DFT results

Formula  System  Functional  Remark  ΔE_B(O 1s, initial state) with respect to the pristine-film O average [eV]  O 1s BE shift (initial state only, same atom, defective minus pristine) [eV]
reduced-density amorphous InGaZnO4 (ρ = 5.24 g cm⁻³)  O atom (bonded to 2 In and 1 Ga; 3.13 Å from the defect) at an O vacancy (charge 0; the missing O was bonded to 1 In, 1 Ga and 1 Zn; nearest metals Ga at 1.4 Å, Zn at 1.8 Å, In at 2.2 Å, Zn at 3.0 Å and In at 3.5 Å)  r2SCAN  not checked against measurements; a learned potential made the glass; with the core hole its sign may differ  -0.14  -0.01